Computed values

crystal & space group & system & theory & remark & result \\
\hline
Zn transport along the coincidence interface of Mo(110) with β-Si$_3$N$_4$(0001) & - & 15:2 lattice match, 19.5° rotation, strains of 3.6% and 1.5% in Si$_3$N$_4$ & RPBE & the same calculation in r2SCAN missed its lab check; an idealized interface & E(substitutional Zn) − E(most stable Zn state there) 0.00 eV; substitutional zinc–molybdenum vacancy pair energy relative to the most stable zinc state there 0.76 eV; energy of the Zn interstitial/interstitialcy relative to the lowest-energy Zn configuration there 0.68 eV \\
OH-terminated α-cristobalite SiO$_2$(101) with 4.9 single Si-OH groups per nm² & - & band of the bend of OH bonded to Si (mixed with the C-C stretch of CH3 bonded to C; the lower in wavenumber of 2 such; 2 modes per cell) at the reacting site after the step O-SiMe3* + SiH2(NEt2)2 → O-SiH2(NEt2)* + SiMe3(NEt2) (earlier: SiMe3(NMe2) binds at O-H and loses NMe2 as HNMe2), cell area 1.6 nm² & DFT (PBEsol) & not checked against measurements; the product may have lower forms; rough, from few k-points & IR band intensity per simulation cell (sum over both field directions parallel to the surface) 54 km/mol \\
bare TiC(100) & - & ordered monolayer of the phosphonic acid C6H7O3P (R-PO(OH)2 → RPO3H* + ½ H2, R = phenyl), 3.57 molecules per nm², 1 per cell & rev-vdW-DF2 & this kind of calculation missed its lab check; such tilts were far too large & chain tilt θ$_t$ away from the perpendicular to the surface 39 ° \\
gallium mononitride & - & complex formed by Sn on the Ga site and Cd on the Ga site (SnGa–CdGa), charge +1, spin 1/2, about Cs symmetry, nucleus: N with 3 Ga at 1.90 to 1.92 Å and 1 Cd at 2.13 Å, 3.57 Å from the atom with the most spin, mean of 2 alike & hybrid DFT (HSE06) & - & p contribution to the site's PAW-sphere spin magnetisation 0.041 electrons \\
amorphous Ga-Zn-O with Ga:Zn = 1:1 & - & O atom (bonded to 2 Ga and 1 Zn; 3.91 Å from the defect) at an O vacancy (charge +2; the missing O was bonded to 2 Ga and 2 Zn; nearest metals Ga at 1.9 Å, Zn at 2.2 Å, Zn at 2.3 Å, Ga at 3.3 Å and Zn at 3.6 Å) & DFT (r2SCAN) & not checked against measurements; a learned potential made the glass; includes a lasting rearrangement of the glass; without the cell's charged background, about 0.2 eV higher per unit of positive charge; with the core hole its sign may differ & ΔE$_B$(O 1s, initial state) with respect to the pristine-film O average -0.38 eV; initial-state contribution to the O 1s binding energy shift, referenced to the same atom with no defect present -0.13 eV \\
amorphous In2O3 & - & reaction In-O + H2S → In-SH + H-O of one molecule with one In-O bond, at one 2.32 Å bond picked for a low product, with the attacked In bonded to 5 O, and the leaving O to 4 In at angles of 90°, 105° and 135° to the bond, in the product & r²SCAN+rVV10 & a learned potential made the glass; other bonds change too; the molecule falls apart with no barrier & attacked-In Bader charge 1.86 e; net Bader charge on the departing O -1.32 e; Bader charge q of the S from the incoming molecule -0.59 e; Bader effective charge of the H atom that undergoes transfer 0.65 e \\
hafnium zirconate & Pc & complex formed by Si on the Hf site and Ga on the Hf site (SiHf–GaHf), polar orthorhombic phase, Hf and Zr in alternate (001) planes, charge 0, spin 1/2, about C1 symmetry, nucleus: O with 1 Ga at 1.89 Å, 1 Zr at 2.15 Å and 1 Hf at 2.22 Å, 2.99 Å from the atom with the most spin & PBEsol on HSE06 geometries & a lower, rearranged state exists & ¹⁷O Fermi contact term -2.74 MHz; ¹⁷O anisotropic hfi parameter (A∥ − a)/2 -4.49 MHz; C$_Q$(¹⁷O) -3.83 MHz; local spin population from Voronoi analysis 0.027 electrons \\
amorphous In-Ga-Zn oxide (In:Ga:Zn = 3:1:2) & - & In atom (neighbours O at 2.06, 2.13, 2.19, 2.22 and 2.22 Å; nearest metal Ga at 3.04 Å; 1.96 Å from the defect) at an O vacancy (charge +2; the missing O was bonded to 2 In, 1 Ga and 1 Zn; nearest metals In at 2.0 Å, Ga at 2.1 Å, In at 2.6 Å, Zn at 2.8 Å and Zn at 3.2 Å) & DFT (r2SCAN) & such values missed their lab check, which had only other elements; a learned potential made the glass; includes a lasting rearrangement of the glass & ¹¹⁵In NMR quadrupolar coupling parameter C_Q -81 MHz; EFG tensor asymmetry 0.71 \\
one Cs adatom on free-standing monolayer h-BN with a tetravacancy (one N and its three neighbours removed) whose 6 rim atoms each hold one H & - & - & rev-vdW-DF2 on r²SCAN+rVV10 geometries & the same calculation in r2SCAN+rVV10 missed its lab check & depth of the deepest binding site below the free-atom energy (positive if bound) 0.38 eV; energy at the penetration transition state, referenced to the free atom 2.18 eV; energy of the lowest-energy site referenced to the adatom on the pristine sheet -0.08 eV; transition-state energy for passing through the sheet, relative to an adatom on the pristine sheet 2.48 eV \\
nitrogen incorporated in place of oxygen in the amorphous InGaZnO$_4$ network & - & replacing O at a site with unrelaxed neighbours Ga at 1.92 Å, Zn at 2.00 Å, Ga at 2.11 Å, In at 2.25 Å & hybrid DFT (HSE06) & a learned potential made the glass; not checked against measurements, and a related check on crystals missed; one site in one model; includes a lasting rearrangement of the glass & ΔE for filling V_O with ½N$_2$ (q = 0 → -1, E$_F$ = E$_{CBM}$, negative if favorable) -0.62 eV; ΔE for filling V_O with ½N$_2$ (q = +2 → -1, E$_F$ = E$_{CBM}$, negative if favorable) -0.26 eV \\
a single Co adatom on bare rutile TiO2(110) & - & - & rev-vdW-DF2 & the same calculation in r2SCAN+rVV10 missed its lab check on barriers; the adatom is metastable, as it's lower once it enters or rearranges the surface; depends on the slab's thickness & minimum activation energy for surface diffusion by hopping 0.586 eV; hopping diffusion barrier along the second easiest direction 0.961 eV \\
polar orthorhombic hafnium(IV) oxide & Pca2$_1$ & complex formed by Ti on the Hf site and F on the O site (TiHf–FO), charge -1, spin 1, on the O site with 3 Hf at a mean 2.10 Å, about C1 symmetry, nucleus: O with 3 Hf at 2.10 to 2.16 Å and 1 Ti at 2.19 Å, 2.19 Å from the atom with the most spin & hybrid DFT (HSE06) & the electron may be partly the host's own & ¹⁷O Fermi contact term 1.14 MHz; ¹⁷O anisotropic hfi parameter (A∥ − a)/2 -1.12 MHz; local spin population from Voronoi analysis 0.037 electrons; p contribution to the site's PAW-sphere spin magnetisation 0.005 electrons \\
tantalum heminitride & P$\bar{3}$1m & W hopping between interstitial positions & HSE06 on r²SCAN geometries & not checked against measurements; a hybrid on so coarse a k-mesh is unreliable in a metal & barrier to migration parallel to the (001) plane 2.20 eV \\
clean Y$_2$O$_3$(111), bixbyite (D5_3) structure & - & reaction Y(SCH3)2* + CH3SH(g) → Y(SCH3)3* + H* (on O) at a top Y atom (originally bonded to 5 O), 1.94 nm² surface cell & r²SCAN+rVV10 & not checked against measurements; a state may be metastable & reaction energy of ligand uptake -1.57 eV \\
titanium disilicide & Fddd & Cr interstitial (Cr$_\text{i}$) & RPBE on r²SCAN geometries & not checked against measurements & heat of solution of Cr from bulk chromium 2.68 eV \\
zirconium(IV) silicate & I4$_1$/amd & complex formed by Y on the Zr site and Y on the Zr site (YZr–YZr), charge -1, spin 1/2, about Cs symmetry, nucleus: O with 1 Si at 1.61 Å, 1 Y at 2.23 Å and 1 Zr at 2.23 Å, 2.97 Å from the atom with the most spin, mean of 2 alike & hybrid DFT (HSE06) & - & ¹⁷O HFC principal value A$_{ii}$ (lowest in magnitude) 0.47 MHz; principal component of A(¹⁷O) with the second-largest magnitude 0.61 MHz; principal component of A(¹⁷O) with the largest absolute value -11.9 MHz; core-polarisation term of the isotropic ¹⁷O HFCC 3.25 MHz \\
acid hydrolysis of the Ga–O bond in the Ga$_2$O$_3$ cluster model Ga(OH)$_2$(H$_2$O)-OGa(OH)$_2$(H$_2$O) by aqueous H$_3$O⁺ & - & 3 additional explicit water molecules, 1 M etchant, hydrolysis & ωB97M-V/SMD//B3LYP-D4 & this method missed its lab check; the metal has fewer neighbors than in many solids, so may react far more easily than its film; the metal may hold too few waters; ωB97M-V's barriers on metals are below measured ones; forms with a further bridge, which can be much lower, were left out & ΔG‡ component at 25 °C from the electronic energy in vacuum 77.0 kJ mol⁻¹; continuum solvation contribution to ΔG‡ at 25 °C -34.5 kJ mol⁻¹; zero-point energy contribution to the Gibbs free energy of activation at 25 °C -4.7 kJ mol⁻¹; thermal enthalpy contribution to the Gibbs free energy of activation at 25 °C -4.1 kJ mol⁻¹; entropic barrier −TΔS‡ at 25 °C 8.1 kJ mol⁻¹ \\
BaTiO$_3$ in the perovskite structure with 2 Ca and 2 Zr substituting for Ba and Ti, respectively, per 8 f.u. & - & single SQS, zero stress, space group Cm, pseudocubic a ≤ b ≤ c & PBEsol on r²SCAN+rVV10 geometries & this method missed its lab check; its symmetry isn't settled & ε$_∞$ along a 5.55; electronic dielectric constant ε$_∞$ along b 5.55; high-frequency relative permittivity parallel to the c axis 5.15 \\
reaction Ni(CH2CHCH2)(Cp)* → Ni(CH2CHCH)(Cp)* + H* on Si-terminated NiSi2(111) precovered with 5.2 CH2CHCH2 per nm² & - & surface cell area 1.15 nm² & harmonic transition-state theory on rev-vdW-DF2 & this method missed its lab check on clean surfaces' barriers; the layer has a lower arrangement that the search missed; the surface itself rearranges; counts from the reactant's rearranged layer; the top may be too high, as its layer is in a higher form than the reactant's; the search may have missed a lower arrangement of the layer; may be too fast, as any rise to the separated fragments isn't counted & decadic logarithm of the reactive sticking coefficient at 300 °C in the absence of blocking by the layer -15.9 \\
gaseous P(OH)(OiPr)2⁺ & - & doublet, cation of: hydroxydiisopropoxyphosphine & ωB97X-D3(BJ) & - & zero-point energy E$_{ZP}$ 5.833 eV \\
In-Ga-Zn oxide (amorphous, 1:2:1 metal atomic ratio) & - & Zn atom (bonded to 4 O at 1.91 to 2.07 Å), defect-free, melt-quenched sample 8 & r²SCAN with semicore states & such values missed their lab check; a learned potential made the glass & ⁶⁷Zn quadrupole coupling C_Q (eQV_zz/h) 25.9 MHz \\
SiH$_3$Cl(ads) → SiH$_2$Cl(ads) + H(ads) on Si-terminated IrSi(011), axes b < a < c, at an Cl precoverage of 8.9 nm⁻² & - & surface cell area 1.57 nm² & harmonic transition-state theory on optB88-vdW//rev-vdW-DF2 & the same calculation in rev-vdW-DF2 missed its lab check on clean surfaces' barriers; the saddle has no imaginary mode on a rigid slab; DFT didn't follow the whole path & base-10 logarithm of the forward reaction rate constant in s⁻¹ at 200 °C 5.4; base-10 logarithm of the forward reaction rate constant in s⁻¹ at 300 °C 6.3; base-10 logarithm of the forward reaction rate constant in s⁻¹ at 400 °C 7.0 \\
amorphous In-Ga oxide (In:Ga = 2:1) & - & O atom (bonded to 1 In and 2 Ga; 2.94 Å from the defect) at interstitial H (charge +1; as a hydroxyl; nearest metals In at 2.5 Å, Ga at 2.6 Å, In at 2.6 Å, Ga at 2.8 Å and In at 2.8 Å) & HSE06 on r²SCAN geometries & such values missed their lab check; a learned potential made the glass & ¹⁷O quadrupolar coupling constant C_Q 6.68 MHz \\
Al(111) with no preadsorbed species & - & band of the bend of CH bonded to two C and Ru (the 5th highest in wavenumber of 6 such; 2 modes per cell) at the reacting site after the step RuCp2 → Ru(C5H5)* + C5H5*, cell area 1.1 nm² & rev-vdW-DF2 & such values missed their lab check in r2SCAN+rVV10; the product may have lower forms & intensity-weighted mean harmonic frequency 859 1/cm \\
reaction of adsorbed Ta(CH$_3$O)$_3$(NH$_2$) with adsorbed H to form adsorbed Ta(CH$_3$O)$_2$(NH$_2$) and CH$_3$OH on the N-terminated (10$\bar{1}$1) surface of ε-TaN & - & - & RPBE//rev-vdW-DF2 & a much lower path may exist; only an estimate, as no saddle converged & activation barrier with respect to the separately adsorbed reactants 2.34 eV \\
N-on-O substitutional defect near the amorphous Al$_2$O$_3$/amorphous In$_3$GaZn$_2$O$_8$ heterointerface & - & 0.1 Å into the amorphous In3GaZn2O8 from interface 1, at a site bonded to 1 Al + 1 Ga + 1 In, Fermi level at the VBM of amorphous In3GaZn2O8, against N2 molecules and O2 molecules & DFT (r2SCAN) & one site in one model; not converged with the cell's size; not checked against measurements & defect formation energy in charge state +1 4.21 eV \\
bare (100)-oriented copper surface & - & N atom (bonded to 2 C and Si, and to Cu of the surface) of intact adsorbed SiMe3(NMe2), adsorbed at an areal density of 0.99/nm² & r²SCAN+rVV10 & - & nitrogen–carbon bond length 1.48 Å; nitrogen–silicon bond length 1.80 Å; bond length between adsorbate N and surface Cu 2.27 Å; Δz above the uppermost heavy atom of the adsorbate-free surface 2.5 Å \\
the aqueous cleavage of the In-As bond of InCl2(H2O)-AsH2 (a cluster model of InAs) by acid hydrolysis with H3O⁺ & - & 3 further explicit waters, etchant at 1 mol/L, hydrolysis & ωB97M-V/SMD//B3LYP-D4 & this method missed its lab check; the change with temperature is unreliable; the metal has fewer neighbors than in many solids, so may react far more easily than its film; the metal may hold too few waters; ωB97M-V's barriers on metals are below measured ones & log10 of the pseudo-first-order Eyring rate constant per bond in s⁻¹ at 80 °C and 1 mol/L etchant 0.6; log10 of the pseudo-first-order Eyring rate constant per bond in s⁻¹ at 160 °C and 1 mol/L etchant 1.1 \\
H_i close to the Si(001)–Al$_2$O$_3$ boundary & - & 6.3 Å into the amorphous Al2O3 from interface 1, the upper (001) face of Si against Al2O3, bonded to 1 O at charge +1, bonded to 2 Al at charge -1 & DFT (r2SCAN) & one site in one model; one charge is only metastable; includes a wider rearrangement of the stack; not converged with the cell's size; its depth differs with its charge; the same calculation in HSE06 missed its lab check & defect level (+1/-1) above E$_V$ of silicon 0.86 eV \\
O vacancy with 2 N in place of 2 O beside it near the interface of amorphous HfO$_2$ on amorphous In$_2$O$_3$ & - & 0.0 Å deep in a-HfO$_2$, measured from interface 1 & HISS & one site in one model; involves a charge at which two N have bonded as N2 or its anion; the defect moves or rebonds away from this site; includes a wider rearrangement of the stack; an unsure charge correction; its depth differs with its charge; the same calculation in HSE06 missed its lab check & E(+6/+5) − E$_V$, with E$_V$ of amorphous In$_2$O$_3$ 2.02 eV; E(+5/+3) − E$_V$, with E$_V$ of amorphous In$_2$O$_3$ 2.67 eV \\
β-gallium sesquioxide & C2/m & Mo on the Ga site (MoGa), 4-fold O-coordinated Ga site, mean distance 1.84 Å, total magnetic moment 0 μB for q = +3 and 1 μB for q = +2, metastable configuration for q = +2 & DD-r²SCAN + one-dimensional multiphonon theory with HSE06 coupling & other routes probably dominate; such values missed their lab check badly, and real capture can be far faster & σ$_n$ (direct multiphonon, 300 K, q = +3) 5.9e-22 cm² \\
pristine AlN(10$\bar{1}$0) & - & ordered monolayer of the thiol C11H22S (R-SH → RS* + H*, R = undec-10-enyl, H* on a surface anion) & r²SCAN+rVV10 on rev-vdW-DF2 geometries & not checked against measurements; a small difference, which magnifies errors & differential reaction energy per molecule from 2.59 to 3.24 molecules/nm² (negative = favorable) -4.0 eV; differential reaction energy per molecule from 3.24 to 4.32 molecules/nm² (negative = favorable) -3.8 eV \\